According to PET-MAD-S 1.6 (machine-learned potential), Cr16Si2Al9 (Imm2) (middle pair) has a binding energy E_b of the defect pair (negative for attraction) of -0.041 eV.
According to HISS, In2Al19Ga3Sb24 (P3) (far pair) (remark: doubtful: it includes the strain energy of another functional's geometry) has a binding energy E_b of the defect pair (negative for attraction) of -0.004 eV.
According to DFT-LDA, ScMg11B4N12 (Cmmm) (middle pair) (remark: doubtful: it includes the strain energy of another functional's geometry) has a binding energy E_b of the defect pair (negative for attraction) of 0.355 eV.
At the r2SCAN-L level, In2Ag4B2PSe7 (P1) (close pair) (remark: doubtful: it includes the strain energy of another functional's geometry) shows a binding energy E_b of the defect pair (negative for attraction) of 0.017 eV.
At the r2SCAN+SOC level, ZnW8N9 (Cc) (middle pair) (remark: doubtful: it includes the strain energy of another functional's geometry) shows a binding energy E_b of the defect pair (negative for attraction) of 0.297 eV.
At the DFT (PBEsol) level, Al5Ga2GeSb8 (P1) (close pair) shows a binding energy E_b of the defect pair (negative for attraction) of -0.032 eV.
At the DFT (r2SCAN) level, Ru5MnLa3Sb6 (P2) (far pair) (remark: doubtful: the cell, or its vacuum, may be too small for this result) shows a binding energy E_b of the defect pair (negative for attraction) of 0.069 eV.
According to hybrid DFT (HSE06), Zn12Hg3S3As2Se10 (Cm) (close pair) (remark: doubtful: it includes the strain energy of another functional's geometry) has a binding energy E_b of the defect pair (negative for attraction) of -0.341 eV.